rev-vdW-DF2//r²SCAN+rVV10 predicts that acetylacetone (enol) adsorbed on Si(100)-(2×1), with one NH2 and one H on each dimer, and every NH2 on the same side of the row (0.85 intact molecules per nm²) (remark: not checked against measurements; at best metastable, as a reacted form is lower in r2SCAN+rVV10) has an adsorption energy E_ads (negative = exothermic) of -0.51 eV.

rev-vdW-DF2 predicts that SiO/Ru(10-15) (remark: this method missed its lab check) has an E_ads (negative if bound) of -4.18 eV and a formation energy taking H2O(g), SiH4(g) and H2(g) as reference states of -2.87 eV.

RPBE-D3//r²SCAN+rVV10 predicts that acetic acid adsorbed on chlorinated rutile TiO2(110), with 2.6 terminal Cl and 2.6 bridging Cl per nm² (0.87 intact molecules per nm²) (remark: not checked against measurements; depends on the slab's thickness) has an adsorption energy E_ads (negative = exothermic) of -1.10 eV.

RPBE-D3//r²SCAN+rVV10 gives EtOH adsorbed on hydroxylated wurtzite ZnO(10-10), with 3.0 terminal OH, 3.0 bridging OH and 3.0 H2O per nm² (0.75 intact molecules per nm²) (remark: not checked against measurements) an adsorption energy E_ads (negative = exothermic) of -0.68 eV.

RPBE-D3//r²SCAN+rVV10 predicts that NO(ads) on surface-fluorinated α-phase Al2O3(0001) with 15.3 bridging F per 100 Å² (0.73 intact molecules per nm²) (remark: not checked against measurements) has an adsorption energy E_ads (negative = exothermic) of -0.11 eV.

rev-vdW-DF2//r²SCAN+rVV10 gives RuCp2 adsorbed on α-cristobalite SiO2(101) with 4.9 single silanols per nm² (coverage 0.61 per nm², intact) (remark: the same calculation in r2SCAN+rVV10 missed its lab check) an adsorption energy E_ads (negative = exothermic) of -0.69 eV.

RPA@PBEsol//r²SCAN+rVV10 gives adsorbed HCl on β-Si3N4(0001) with surface densities of 6.0 nm⁻² OH and 6.0 nm⁻² NH (0.67 intact molecules per nm²) (remark: not checked against measurements; the surface is metastable, as it has a lower form) an adsorption energy E_ads (negative = exothermic) of -0.19 eV.

rev-vdW-DF2 predicts that EtCpH on Mo(110) (EtCpH: 1-ethylcyclopentadiene) (remark: this method missed its lab check) has an E_ads (negative if bound) of -2.60 eV and a formation energy relative to CH4(g) and H2(g) of 4.50 eV.

rev-vdW-DF2 gives SiI4 adsorbed on the (111) facet of CoSi2 with Si as the terminating layer (remark: this method missed its lab check) an E_ads (negative if bound) of -0.73 eV and a formation energy taking HI(g), SiH4(g) and H2(g) as reference states of -3.39 eV.

r²SCAN+rVV10 gives NH2 adsorbed on the clean m-HfO2(-111) surface (0.76 intact molecules per nm²) (remark: not checked against measurements) an adsorption energy E_ads (negative = exothermic) of -1.36 eV.

RPBE//rev-vdW-DF2 predicts that CH3CHCH2/Co(0001) (remark: the same calculation in rev-vdW-DF2 missed its lab check) has an E_ads (negative if bound) of -0.07 eV and a formation energy relative to CH4(g) and H2(g) of 2.96 eV.

HSE06-D3//r²SCAN+rVV10 gives MoCl5 on unpassivated MgO(100) (0.71 intact molecules per nm²) (remark: not checked against measurements; a bond of the surface opens) an adsorption energy E_ads (negative = exothermic) of -3.27 eV.

RPBE-D3//r²SCAN+rVV10 predicts that InCp adsorbed on hydroxylated β-Ga2O3(010), with 5.8 terminal OH and 5.8 bridging OH per nm² (0.73 intact molecules per nm²) (remark: not checked against measurements) has an adsorption energy E_ads (negative = exothermic) of -0.70 eV.

RPBE-D3//r²SCAN+rVV10 predicts that H2S adsorbed on bare monoclinic ZrO2(-111) (coverage 0.75 per nm², intact) (remark: not checked against measurements; at best metastable, as a reacted form is lower in r2SCAN+rVV10) has an adsorption energy E_ads (negative = exothermic) of -0.67 eV.

rev-vdW-DF2 gives SiF4 adsorbed on Ni-terminated δ-Ni2Si(100) (axes b < a < c) (remark: this method missed its lab check) an E_ads (negative if bound) of -0.26 eV and a formation energy taking HF(g), SiH4(g) and H2(g) as reference states of -5.41 eV.

r²SCAN+rVV10 predicts that the C2H6/Ge(100) adsorption system, bare p(2×2) substrate with buckled dimers (0.78 intact molecules per nm²) (remark: this method missed its lab check) has an adsorption energy E_ads (negative = exothermic) of -0.28 eV.

ωB97M-V//r²SCAN+rVV10 predicts that EtOH adsorbed on hydroxylated bixbyite Y2O3(111), with 3.1 bridging OH per nm² (coverage 0.52 per nm², intact) (remark: not checked against measurements; at best metastable, as a reacted form is lower in r2SCAN+rVV10; a bond of the surface opens) has an adsorption energy E_ads (negative = exothermic) of -1.17 eV.

r²SCAN+rVV10//rev-vdW-DF2 predicts that HBr on the silicon-terminated (021) surface of C49-phase TiSi2 (lattice parameters a < c < b) (remark: the same calculation in rev-vdW-DF2 missed its lab check; some starts fell apart, so it may be short-lived) has an E_ads (negative if bound) of -0.27 eV.

r²SCAN+rVV10//rev-vdW-DF2 gives BH2Cl/Ir(111) (remark: the same calculation in rev-vdW-DF2 missed its lab check) an E_ads (negative if bound) of -2.43 eV and a formation energy taking BH3(g), HCl(g) and H2(g) as reference states of -3.37 eV.

rev-vdW-DF2 gives WCl5 precursor or reactant on an unpassivated cubic TaN (100) surface, distorted (0.65 intact molecules per nm²) (remark: the same calculation in r2SCAN+rVV10 missed its lab check; the thin slab distorts; the surface is metastable, as it has a lower form) an adsorption energy E_ads (negative = exothermic) of -6.53 eV.

optB88-vdW//rev-vdW-DF2 gives SiH3OCH(CH2N(CH3)2)(CH3) adsorbed on Ni/Si-terminated NiSi(010) (axes b < a < c) (remark: the same calculation in rev-vdW-DF2 missed its lab check) an E_ads (negative if bound) of -1.51 eV and a formation energy relative to CH4(g), NH3(g), H2O(g), SiH4(g) and H2(g) of 2.22 eV.

r²SCAN+rVV10//rev-vdW-DF2 gives BHCl2/W(110) (remark: the same calculation in rev-vdW-DF2 missed its lab check) an E_ads (negative if bound) of -2.79 eV and a formation energy taking HCl(g), BH3(g) and H2(g) as reference states of -4.56 eV.